First-principles data

DFT (r2SCAN) predicts that breathing pyrochlore CuInCr4Se8 has a copper 3d occupation number per atom of 9.7, a Cu 3d-band center vs. VBM (occupied states) of -1.60 eV, an indium 5s occupation number per atom of 1.0, an In 5s-band center vs. VBM (occupied states) of -6.92 eV, an indium 5p occupation number per atom of 1.6 and a chromium 3d occupation number per atom of 4.7.
DFT (r2SCAN) gives FeNi4Ir (space group Cmmm) an incompressibility of 229 GPa.